Task: estimate the r2SCAN+U result for apatite-type Mn₃Ba₅O₁₂Cl.
Answer: spontaneous magnetization 0.063 T

Q: What does r²SCAN give for KAc2(IO6)(O2) (P2/m)?
A: The I-site Vzz is -3.47 ×10²¹ V/m², the iodine electric field gradient (EFG) asymmetry parameter is 0.21, the modulus of the iodine nuclear quadrupole coupling e²Qq/h is 57.7 MHz and the highest nuclear quadrupole resonance frequency of iodine is 17.2 MHz.

Q: What does r2SCAN+rVV10 shifted to the HSE06 gap give for orthorhombic InBiSe (Pnma)?
A: The long-wavelength index of refraction is 3.57, the ion-clamped dielectric constant is 12.7, the 589 nm refractive index is 4.39, the double refraction at long wavelengths is 0.151, the birefringence value (Δn) at λ = 589 nm is 0.729 and the optical absorption edge at 1 μm⁻¹ (direct transitions only) is 1.19 eV.

Task: estimate the r2SCAN+rVV10 result for triclinic C₁₃H₂₁NaO₄ (P1).
Answer: ratio of bulk to shear moduli (K/G) 2.03, longitudinal sound velocity 3.85 km s⁻¹, shear wave velocity 2.10 km s⁻¹, Debye-averaged speed of sound 2.34 km s⁻¹, Debye temperature TD 338 K and κ_min 1.1 W/mK

Task: estimate the r²SCAN result for tetragonal PdAgF₄ (I4/mcm).
Answer: E_form -1.4 eV atom⁻¹

Task: estimate the r2SCAN+U result for Cs2CuPuBr6 (C2/m).
Answer: magnetic moment on the plutonium atom 4.80 μB

Q: What does r2SCAN+U give for triclinic UHgTl₂Br₆ (P1)?
A: The electron occupation of the 6s subshell per thallium atom is 2.0, the band center ε_6s − E_VBM of occupied Tl states is -3.78 eV, the electron occupation of the 6p subshell per thallium atom is 0.8, the electron occupation of the 5d subshell per mercury atom is 10, the band center ε_5d − E_VBM of occupied Hg states is -4.27 eV and the electron occupation of the 6d subshell per uranium atom is 2.2.

Task: estimate the r2SCAN+U result for monoclinic AmFe₄Gd₃O₁₂ (Pm).
Answer: shortest Fe–O distance 2.00 Å, shortest Gd–O distance 2.28 Å and shortest Am–O distance 2.31 Å

Task: estimate the r²SCAN result for hexagonal GaTa₂B (P6₃/mmc).
Answer: Ta-site Vzz 9.56 ×10²¹ V/m², tantalum electric field gradient (EFG) asymmetry parameter 0.00, modulus of the tantalum nuclear quadrupole coupling e²Qq/h 733 MHz, highest nuclear quadrupole resonance frequency of tantalum 157 MHz, Ga-site Vzz -13.5 ×10²¹ V/m² and gallium electric field gradient (EFG) asymmetry parameter 0.00

Task: estimate the r2SCAN+rVV10 result for monoclinic C₇H₇BN₂O (P2₁/c).
Answer: me* (DOS) 11 mₑ, effective density of states for electrons at T = 300 K 8.7e+20 cm^-3, energy separation to the next conduction band 0.00 eV, effective mass of holes 2.9 mₑ, hole DOS effective mass 4.0 mₑ and effective density of states in the valence band at 300 K 2e+20 cm^-3

Q: What does r²SCAN give for orthorhombic RuMo₅V₆ (Immm)?
A: The single-crystal elastic constant C11 is 362 GPa, the single-crystal elastic constant C12 is 150 GPa, the single-crystal elastic constant C13 is 222 GPa, the single-crystal elastic constant C22 is 437 GPa, the single-crystal elastic constant C23 is 148 GPa and the single-crystal elastic constant C33 is 368 GPa.

Q: What does r²SCAN give for cubic AgNi₄Y (F-43m)?
A: The volume-normalized absorption cross section of a small nanosphere in water (400–700 nm) is 20 μm²/μm³ and the volume-normalized absorption cross section of a small nanosphere in water (700–1350 nm) is 4.0 μm²/μm³.

Task: estimate the r2SCAN+rVV10 result for BaPdP (P21/c).
Answer: mh* along b 0.13 mₑ, mh* (6° from c) 0.21 mₑ and hole effective mass at 6 degrees from the direction perpendicular to the bc plane 2.5 mₑ

Q: What does r²SCAN give for tetragonal Ag₄HfSc (P4/mmm)?
A: The absolute value of the spin moment μS at the Hf site (SOC included) is 0.18 μB.

Task: estimate the r²SCAN result for orthorhombic Al₄AuIrY₂ (Amm2).
Answer: volume-normalized absorption cross section of a small nanosphere in water (400–700 nm) 16 μm²/μm³ and volume-normalized absorption cross section of a small nanosphere in water (700–1350 nm) 5.3 μm²/μm³

Q: What does r²SCAN give for orthorhombic PdVB (Cmcm)?
A: The volume-normalized absorption cross section of a small nanosphere in water (400–700 nm) is 13 μm²/μm³ and the volume-normalized absorption cross section of a small nanosphere in water (700–1350 nm) is 3.8 μm²/μm³.

Task: estimate the r²SCAN result for LaRhAu (P21/c).
Answer: absorptive part of the interband relative permittivity at 0.5 eV 47, absorptive part of the interband relative permittivity at 0.75 eV 29, absorptive part of the interband relative permittivity at 1 eV 28, absorptive part of the interband relative permittivity at 1.25 eV 26, absorptive part of the interband relative permittivity at 1.5 eV 24 and absorptive part of the interband relative permittivity at 2 eV 22

Task: estimate the r²SCAN result for rhombohedral Am₃Na₅O₈ (R-3m).
Answer: magnetic moment on the americium atom 4.94 μB

Q: What does r²SCAN give for tetragonal Rh₆RuMn (P4/mmm)?
A: The highest spin moment in any atom-centred sphere is 3.82 μB.

Q: What does r²SCAN give for tetragonal BeZnGe₂N₄ (I-4)?
A: The rigidity modulus is 124 GPa, the elastic modulus is 308 GPa, the ν is 0.24, the theoretical density is 5.59 g cm⁻³, the bulk modulus is 196 GPa and the A^U is 0.75.

Task: estimate the r²SCAN result for orthorhombic Sr₂LiSi₃ (Fddd).
Answer: Li-site Vzz 0.27 ×10²¹ V/m², lithium electric field gradient (EFG) asymmetry parameter 0.06, modulus of the lithium nuclear quadrupole coupling e²Qq/h 0.264 MHz and highest nuclear quadrupole resonance frequency of lithium 0.132 MHz

Q: What does r²SCAN give for monoclinic CeBa₂K₃O₆ (C2/m)?
A: The atomic volume is 20 A^3/atom.

Q: What does r²SCAN give for ScHf4Rh5 (P4/mmm)?
A: The spectral width of the hyperbolic regime is 0.00 eV and the interband ε2 averaged over 800–2500 nm is 16.

Task: estimate the r²SCAN result for orthorhombic Au₃AgLa₃ (Imm2).
Answer: electronic DOS at the Fermi energy 0.70 per eV per atom

Task: estimate the r²SCAN result for orthorhombic AlGaZnSc (Pmmm).
Answer: atomic volume 17 A^3/atom

Task: estimate the r²SCAN result for tetragonal GaIn₃Au₄Sr₂ (P-4m2).
Answer: modulus of the gallium nuclear quadrupole coupling e²Qq/h 8.98 MHz and highest nuclear quadrupole resonance frequency of gallium 4.49 MHz

Task: estimate the r2SCAN+rVV10 result for monoclinic C₈H₁₂N₆NiO₂S₂ (P2₁/c).
Answer: effective mass of holes at an angle of 2° to [10−1] 2.0 mₑ, mh* along b 4.2 mₑ and hole effective mass at 23 degrees from the direction perpendicular to the bc plane 8.0 mₑ

Q: What does r2SCAN+rVV10 give for monoclinic Ce₂KTe₄Se₂ (C2/m)?
A: The E_form is -1.4 eV atom⁻¹.

Q: What does r²SCAN give for tetragonal Zn₂Au₂Sc (I4/mmm)?
A: The unscreened Drude plasma energy is 6.37 eV, the smallest principal Drude plasma energy ħω_p is 5.02 eV, the lowest bulk plasmon energy is 10.60 eV, the −ε′/ε″ (633 nm) is 0.64, the solar absorptance at zero transmittance is 33 % and the T_vis of a 10 nm film is 32 %.

Task: estimate the r2SCAN shifted to the HSE06 gap result for monoclinic Co₃V₂MgSb₃ (Cc).
Answer: long-wavelength index of refraction 4.40, ion-clamped dielectric constant 19.3, 589 nm refractive index 5.92, double refraction at long wavelengths 0.009, birefringence value (Δn) at λ = 589 nm 0.273 and optical absorption edge at 1 μm⁻¹ (direct transitions only) 1.57 eV

Task: estimate the r²SCAN result for monoclinic VP₄ (vanadium tetraphosphide) (C2/c).
Answer: V-site Vzz 1.55 ×10²¹ V/m², vanadium electric field gradient (EFG) asymmetry parameter 0.80, modulus of the vanadium nuclear quadrupole coupling e²Qq/h 1.95 MHz and highest nuclear quadrupole resonance frequency of vanadium 0.388 MHz

Task: estimate the r²SCAN result for orthorhombic ZrAsS (Immm).
Answer: volume-normalized absorption cross section of a small nanosphere in water (400–700 nm) 9.1 μm²/μm³ and volume-normalized absorption cross section of a small nanosphere in water (700–1350 nm) 4.5 μm²/μm³